Simulation summary

Calculations on MnB4 [Pnnm] (+2% biaxial strain in the (100) plane) with DFT (PBEsol) yield a longest B–neighbour distance in the first coordination sphere of 2.158 Å and an out-of-plane strain ε⊥ for the (100) orientation of -0.810 %. Calculations on GaB3N4 [Imm2, #44] (at p = 2 GPa) with r2SCAN+D3(BJ) yield a longest B–neighbour distance in the first coordination sphere of 1.581 Å and a ΔV/V0 of -4.944 %. With DFT (r2SCAN), we obtain for AlGa2B2As5 [Cm, #8] (-1% (010) biaxial strain) a longest B–neighbour distance in the first coordination sphere of 2.215 Å and an out-of-plane strain ε⊥ for the (010) orientation of 0.465 %. Calculations on C6H2B2Cl2O4 [P-1, #2] with r2SCAN+D3(BJ) yield a longest B–neighbour distance in the first coordination sphere of 1.380 Å. With DFT (r2SCAN), we obtain for oP10-iron tetraboride (+1.5% (001) biaxial strain) a longest B–neighbour distance in the first coordination sphere of 2.139 Å and an out-of-plane strain ε⊥ for the (001) orientation of -0.912 %. With DFT (r2SCAN), we obtain for uranium boron carbide [Cmcm, #63] (+2.4% (001) biaxial strain) a longest B–neighbour distance in the first coordination sphere of 1.592 Å and an out-of-plane strain ε⊥ for the (001) orientation of -1.910 %. With DFT (PBEsol), we obtain for NiCoB [Aem2, #39] a longest B–neighbour distance in the first coordination sphere of 2.123 Å. With HSE06+D3, we obtain for C6H6BIO2 [P-1] (at 1.5 GPa) a longest B–neighbour distance in the first coordination sphere of 1.363 Å and a ΔV/V0 of -10.67 %.